BaHfTe3 (Pnma), temperature: 600, bands: hse06, carriers: electrons, doping: 19 by AMSET without the carriers' screening of phonons (r2SCAN's bands fitted to HSE06's, with spin-orbit coupling) → μe (AMSET, 600 K) 28 cm2/V·s, electron mobility μe at 600 K along the second-highest-mobility axis (AMSET) 25 cm2/V·s, POP share of the total electron scattering rate at 600 K (pure crystal) 98 %, electron POP scattering rate at 600 K (undoped crystal) 196.1 per ps, electron drift mobility μ computed using AMSET at a carrier density of 10¹⁹ cm⁻³ and 600 K 27 cm2/V·s, electron conductivity σn at 600 K (10¹⁹ electrons/cm³, AMSET) 44 S/cm